Q: What does RPBE on rescaled PBEsol geometries give for adsorbed atomic H on the (111) surface of Co (Fm-3m) (unreconstructed, with the B step (close-packed, with a triangular microfacet), on the vicinal (332) surface with terraces 11.3 Å wide, one H per 7.3 Å of step, with H at the step, in an fcc hollow, bonded to 2 Co of the step's edge and 1 Co of the terrace) (remark: not checked against measurements)?
A: The energy relative to the most stable terrace site is -0.04 eV.

Q: What does RPBE on rescaled PBEsol geometries give for adsorbed I* on the (0001) facet of elemental ruthenium (Ru) (P63/mmc, No. 194) (unreconstructed, with the A step (close-packed, with a square microfacet), on the vicinal (01-19) surface with terraces 10.5 Å wide on average, between A and B steps in turn, one I per 8.1 Å of step, with I at the step, bonded to 2 Ru of the step's edge, 2 Ru of the step's foot and 1 Ru of the terrace) (remark: not checked against measurements)?
A: The energy relative to the most stable terrace site is -0.02 eV.